Simulation summary

LDA gives Sb(Sn) (next to 6 S) in rhombohedral ordered SnS1.5Se0.5 (No. 166) (25% Sb) a calculated occupied-unoccupied gap of 0.000 eV.
r2SCAN predicts that Sb(Sn) in monoclinic SnPtTe4 (No. 10) (1 in 4) (remark: doubtful: it includes the strain energy of another functional's geometry) has a substitution energy E_sub of 0.43 eV.
PBE predicts that neutral Vac(V) in cubic VNiSi (No. 216) (24-atom cell) has a density of states within about 0.4 eV of the Fermi energy of 0.652 states/eV per atom, a spin polarisation of the electronic states near the Fermi level of 38.13 %, a total spin moment ms of the cell of 2.227 μ_B and a maximum local spin moment of 0.276 μ_B.
PBE gives a (001)-oriented cubic gallium antimonide surface (No. 205) (3.8 Å film) a surface formation energy of 0.24 J m⁻².
LDA predicts that orthorhombic nickel monosilicide (No. 62) has a density of states within about 0.2 eV of the Fermi energy of 0.264 states/eV per atom.
HSE06@PBE gives the (001) surface of α-MgH2 (P42/mnm) (12.0 Å film) a calculated smallest valence-to-conduction band gap at the same k-point of 5.098 eV.
PBE gives tetragonal ordered Cs0.5Na0.5Au (No. 123) an average volume per atom of 30.9 Å3/atom.
AM05 predicts that a neutral H interstitial in TaNb3PN3 (Pm) (32-atom cell, from the pure elements) (remark: doubtful: it includes the strain energy of another functional's geometry) has an energy of formation of 0.11 eV.
PET-MAD-S 1.6 (machine-learned potential) gives monoclinic TiNbCN (No. 12) an average volume per atom of 10.5 Å3/atom.
PET-OMAD-S (machine-learned potential) predicts that a (10-10)-oriented rhombohedral TiTaC2 surface (No. 166) (4.5 Å film) has a surface formation energy of 4.31 J m⁻².
PET-OMat-S (machine-learned potential) gives rhombohedral ZnSiCS (No. 160) a B0 of 125 GPa.
vdW-DF-cx gives the (100) surface of Mg4ZnS5 (C2/m) (15.9 Å film) a CBM depth below vacuum of 3.57 eV.
LDA gives neutral V(Sn) in rutile stannic oxide (No. 136) (under +3% of biaxial strain in the (001) plane, 24-atom cell) a total spin moment ms of the cell of 3.926 μ_B and a maximum local spin moment of 0.497 μ_B.
PBEsol gives In4Te3 (R-3m) a unit cell dimension a of 4.299 angstrom, a c lattice constant of 38.72 angstrom, a volumetric mass density of 6.770 g/cm3, a nearest-neighbor distance averaged over all atoms of 3.049 angstrom and a shortest interatomic distance d_min of 3.031 angstrom.
PET-MAD-S 1.6 (machine-learned potential) predicts that the (001) surface of W4GaS8 (F-43m) (14.7 Å film) has a surface formation energy of 0.54 J m⁻².
vdW-DF-cx predicts that orthorhombic ordered In0.2Al0.8Sb (No. 44) has a calculated smallest valence-to-conduction band gap at the same k-point of 0.875 eV.
LDA predicts that an isolated sheet of hexagonal boron nitride (No. 187) (2 layers) (remark: doubtful) has a CBM depth below vacuum of 1.83 eV. Experiment gives BN (cubic, F-43m) an electron affinity of -0.3 eV.
PBE predicts that trigonal Au3CuBi2In2Sn (No. 156) has a formation enthalpy of -0.07 eV per atom.
r2SCAN gives an isolated sheet of SnSi3H (with Cl for the outermost H) an ionization energy of 6.02 eV.
PW91 predicts that orthorhombic YAl2InN4 (No. 65) has an average volume per atom of 11.7 Å3/atom.
PET-MAD-S 1.6+D3(BJ) (machine-learned potential) predicts that In5GaSe6 (Cm) has a minimum optical phonon frequency ω_min at the Γ point (imaginary modes negative) of 38.16 1/cm.
SevenNet-l3i5 (machine-learned potential) predicts that orthorhombic Al3As2P (No. 36) has a formation enthalpy of -0.55 eV per atom.
PBEsol+D3(BJ) predicts that Sb(Se) (next to 3 Cd and 1 Mg) in trigonal ordered Mg0.5Cd0.5Se (No. 156) (1 in 18) has a calculated width of the largest electronic gap close to EF of 0.699 eV and a calculated occupied-unoccupied gap of 0.000 eV.
PBEsol gives tetragonal HfCo2Si (No. 123) an average volume per atom of 12.6 Å3/atom.
PBE+D3(BJ) gives Mo3Se5S (Cm) an average volume per atom of 19.3 Å3/atom.
PBE+D3(BJ) gives monoclinic In6Te5S (No. 8) a me* of 0.11 m_e.
B3LYP gives monoclinic Ca2Ti2MnO8 (No. 12) a maximum local spin moment of 2.556 μ_B.
MACE-MPA-0 (machine-learned potential) predicts that neutral Si(Ge) in hexagonal ordered Ge1.5Si1.5N4 (No. 174) (28-atom cell, from the pure elements) has an energy of formation of -2.40 eV.
r2SCAN predicts that a (110)-oriented B2 YIr surface (No. 221) (14.3 Å film) has a surface formation energy of 1.62 J m⁻².
PBE gives Ga(Be) in cubic Be4TeO7 (No. 216) (1 in 16) (remark: doubtful) a substitution energy E_sub of 3.06 eV.
PBE+D3(BJ) gives a sheet of 2H-SnS2 (P-3m1) (3 layers) a cleaving energy of 0.33 J m⁻².
PET-OMat-S (machine-learned potential) predicts that ZrMoN2 (P-6m2) has a Voigt–Reuss–Hill shear modulus of 115.9 GPa, a VRH-averaged elastic modulus E of 303.5 GPa, a second-order elastic constant C11 of 409.5 GPa, a second-order elastic constant C12 of 179.8 GPa, a second-order elastic constant C13 of 193.6 GPa and a second-order elastic constant C33 of 430.2 GPa.